Calculated properties

| crystal | system | functional | remark | result |
|---|---|---|---|---|
| oxidation of the Si–Ge bond in the SiGe cluster model Si(GeH₃)(OH)₂-GeH₃ by HO₂⁻ in water | 2 extra explicit H2O, [etchant] = 1 M, multistep oxidation pathway | ωB97M-V/SMD//B3LYP-D4 | this method missed its lab check; no saddle was found, so a constrained structure stands in for it | Gibbs free energy of the first transition state (Si-O bond formation) relative to the separated reactants at 25 °C 24.9 kJ/mol |
| wet-etch step in which aqueous F⁻ breaks the Si-Br bond of Si(SiH₃)₃-Br (a model cluster for silicon previously etched with a halogen) | with 4 extra explicit water molecules and 1 M etchant, via an associative route | PBE0-D3(BJ)/SMD//B3LYP-D4 | this method missed its lab check; no saddle was found, so a constrained structure stands in for it | Gibbs free energy of the first transition state (Si-F bond formation) relative to the separated reactants at 25 °C 31.9 kJ/mol; ΔG of TS2 vs. separated reactants (Si–Br cleavage, 25 °C) -27.9 kJ/mol |
| the aqueous oxidation of the Si-C bond of Si(OH)2F-CH2SiH3 (a cluster model of SiC or SiCO) by H2O2 | 3 further explicit waters, etchant at 1 mol/L, multistep oxidation | LC-ωPBE-D3(BJ)/SMD//B3LYP-D4 | this method missed its lab check; in ωB97M-V/SMD it lies below a neighboring minimum, so is no barrier from that side | G_rel of the Si–O bond-forming, H-transfer transition state TS1 (25 °C, zero at separated reactants) 58.2 kJ/mol |
| Si–Si bond rupture on H₂O attack in aqueous medium (silicon represented by the cluster Si(OH)₃–Si(SiH₃)₃) | in neat water with 3 additional explicit waters, associative route | LC-ωPBE-D3(BJ)/SMD//B3LYP-D4 | this method missed its lab check; in ωB97M-V/SMD it lies below a neighboring minimum, so is no barrier from that side | Gibbs free energy of the first transition state (Si-O bond formation) relative to the separated reactants at 25 °C 62.5 kJ/mol |
| HCl-mediated aqueous cleavage of the Hf-O bond, doped/mixed HfO₂ cluster model Hf(OH)₃-OTi(OH)₃ | 1 M pre-complexed etchant, +3 explicit H2O, new metal-ligand bond forms first | LC-ωPBE-D3(BJ)/SMD//B3LYP-D4 | this method missed its lab check; includes the metal's uptake of water; the metal may hold too few waters; forms with a further bridge, which can be much lower, were left out | Gibbs free energy of the first transition state (Hf-Cl bond formation) relative to the separated reactants at 25 °C -34.4 kJ/mol; free energy of intermediate 1 (bond not yet cleaved, new ligand other than water bound to the metal) at 25 °C with respect to the separated reactants -71.5 kJ/mol; G_rel of the 2nd TS (2 H transfers, T = 25 °C, zero at isolated reactants) -25.7 kJ/mol; G(INT2) − G(separated reactants) at 25 °C (bond intact, new non-aqua ligand on the metal) -36.9 kJ/mol; G(TS3, Hf-O breaking) − ΣG(isolated reactants) at 25 °C -21.1 kJ/mol |
| splitting of the silicon model compound Si(SiH₃)F₂-SiH₃ at the Si-Si bond by the OH⁻ anion in water | no added explicit waters, c(etchant) = 1 mol dm⁻³, via an associative pathway | ωB97M-V/C-PCM//B3LYP-D4 | this method missed its lab check; no saddle was found, so a constrained structure stands in for it; with so few waters the separated reactants lie too high, so the etchant seems too reactive | Gibbs free energy of the first transition state (Si-O bond formation) relative to the separated reactants at 25 °C 19.8 kJ/mol |
| the aqueous oxidation of the In-As bond of In(OH)2(H2O)-AsH2 (a cluster model of InAs) by Br2 | 3 further explicit waters, etchant at 1 mol/L, multistep oxidation | LC-ωPBE-D3(BJ)/SMD//B3LYP-D4 | this method missed its lab check; no saddle was found, so a constrained structure stands in for it; includes the metal's uptake of water; the metal may hold too few waters | G(TS1) − G(separated reactants) for As–Br formation and Br–Br scission at 25 °C 2.3 kJ/mol |
| Si–C bond oxidation by H₂O₂ in aqueous solution for the Si(OSiH₃)(OH)₂-CH₃ cluster model of low-k organosilicate glass | 3 extra explicit H2O, [etchant] = 1 M, multistep oxidation pathway | ωB97M-V/C-PCM//B3LYP-D4 | this method missed its lab check; in ωB97M-V/SMD it lies below a neighboring minimum, so is no barrier from that side | free energy of activation from the separated reactants to the first transition state at 25 °C (Si–O bond formation with 2 hydrogen transfers) 104.1 kJ/mol |
| the aqueous cleavage of the Al-N bond of AlCl2(H2O)-NHAl(OH)2(H2O) (a cluster model of AlN) by HCl | 3 further explicit waters, etchant at 1 mol/L, its parts already together, a path on which the metal first binds the new group | ωB97M-V/C-PCM//B3LYP-D4 | this method missed its lab check; includes the metal's uptake of water; the metal may hold too few waters; forms with a further bridge, which can be much lower, were left out | Gibbs free energy of the first transition state (Al-Cl bond formation) relative to the separated reactants at 25 °C -15.4 kJ/mol; Gibbs free energy of the intermediate (bond intact, new non-water ligand on the metal) relative to the separated reactants at 25 °C -32.2 kJ/mol; ΔG of TS2 vs. separated reactants (Al–N cleavage, 25 °C) 24.1 kJ/mol; ΔGPC relative to isolated reactants (T = 25 °C) -96.0 kJ/mol |
| scission of the Sn-O linkage in Sn(OH)₃-OIn(OH)₂(H₂O), a cluster model for an oxide containing In, Ga, Zn or Sn such as IGZO or ITO, by H₃PO₄ in water | microsolvated by 3 extra waters, 1 mol/L etchant, metal binds the entering ligand first | ωB97M-V/SMD//B3LYP-D4 | this method missed its lab check; includes the metal's uptake of water; the metal may hold too few waters; forms with a further bridge, which can be much lower, were left out | Gibbs free energy of the first transition state (Sn-O bond formation) relative to the separated reactants at 25 °C -88.2 kJ/mol; free energy of intermediate 1 (bond not yet cleaved, new ligand other than water bound to the metal) at 25 °C with respect to the separated reactants -145.8 kJ/mol; G(INT2) − G(separated reactants) at 25 °C (bond intact, new non-aqua ligand on the metal) -106.0 kJ/mol; G(TS3, Sn-O breaking) − ΣG(isolated reactants) at 25 °C -91.8 kJ/mol; ΔGPC relative to isolated reactants (T = 25 °C) -105.6 kJ/mol |
| H₃PO₄-aided aqueous reaction of water with the SiGe model cluster Si(GeH₃)₃-GeH₃ that breaks the Si–Ge bond | direct mechanism with no adduct intermediate, 3 additional explicit waters, etchant concentration 1 mol/L | PBE0-D3(BJ)/SMD//B3LYP-D4 | this method missed its lab check; no saddle was found, so a constrained structure stands in for it | ΔG(separated reactants → TS1) at 25 °C for Si–Ge cleavage with Si–O formation and H transfer 147.7 kJ/mol |
| H₂O₂-mediated V–O bond scission in the V₂O₅ model cluster VO(OH)₂-OVO(OH)₂ in water without cleavage of the etchant's O–O bond | microsolvated by 3 extra waters, 1 mol/L etchant, metal binds the entering ligand first | ωB97M-V/SMD//B3LYP-D4 | this method missed its lab check; includes the metal's uptake of water; the metal may hold too few waters; forms with a further bridge, which can be much lower, were left out | Gibbs free energy of the first transition state (V-O bond formation) relative to the separated reactants at 25 °C 42.5 kJ/mol; G(INT2) − G(separated reactants) at 25 °C (bond intact, new non-aqua ligand on the metal) 20.3 kJ/mol; Gibbs free energy of TS3 (H transfer) relative to the separated reactants at 25 °C 28.3 kJ/mol |
| the aqueous cleavage of the Si-O bond of Si(OH)3-OSi(OH)3 (a cluster model of SiO2) by acid hydrolysis with H3O⁺ | 6 further explicit waters, etchant at 1 mol/L, associative path | ωB97M-V/SMD//B3LYP-D4 | this method missed its lab check; in ωB97M-V/SMD it lies below a neighboring minimum, so is no barrier from that side; probably too high, as the hydronium must stay beside the bond | Gibbs free energy of the first transition state (Si-O bond formation) relative to the separated reactants at 25 °C 55.1 kJ/mol |
| Si-O hydrolysis step in acidic wet etching of SiO₂ (modeled by the Si(OSiH₃)(OH)₂-OSiH₃ cluster) with aqueous H₃O⁺ | with 4 extra explicit water molecules and 1 M etchant, via an associative route | LC-ωPBE-D3(BJ)/SMD//B3LYP-D4 | this method missed its lab check; in ωB97M-V/SMD it lies below a neighboring minimum, so is no barrier from that side; probably too high, as the hydronium must stay beside the bond | Gibbs free energy of the first transition state (Si-O bond formation) relative to the separated reactants at 25 °C 73.0 kJ/mol; relative Gibbs energy of TS2 (hydrogen transfer, 25 °C, separated reactants as zero) 71.5 kJ/mol; Gibbs free energy at 25 °C of the 3rd activated complex (Si-O bond scission plus 2 hydrogen transfers) minus that of the isolated reactants 78.6 kJ/mol |
| In-P cleavage by aqueous acetic acid in an In(OH)₂(H₂O)-PH₂ cluster representing InP | microsolvated by 3 extra waters, 1 mol/L etchant, metal binds the entering ligand first | PBE0-D3(BJ)/SMD//B3LYP-D4 | this method missed its lab check; includes the metal's uptake of water; the metal may hold too few waters | Gibbs free energy of the first transition state (In-O bond formation) relative to the separated reactants at 25 °C -14.6 kJ/mol; free energy of intermediate 1 (bond not yet cleaved, new ligand other than water bound to the metal) at 25 °C with respect to the separated reactants -41.4 kJ/mol; ΔG of TS2 vs. separated reactants (In–O formation, 25 °C) -33.3 kJ/mol; G(INT2) − G(separated reactants) at 25 °C (bond intact, new non-aqua ligand on the metal) -48.6 kJ/mol; Gibbs free energy of TS3 (H transfer) relative to the separated reactants at 25 °C 44.7 kJ/mol |
| the aqueous cleavage of the Si-H bond of Si(GeH3)3-H (a cluster model of SiGe) by HF2⁻ with NH4⁺ | 3 further explicit waters, etchant at 1 mol/L, its parts already together, associative path | ωB97M-V/C-PCM//B3LYP-D4 | this method missed its lab check; no saddle was found, so a constrained structure stands in for it | G_rel of the Si–F bond-forming, H-transfer transition state TS1 (25 °C, zero at separated reactants) 77.3 kJ/mol |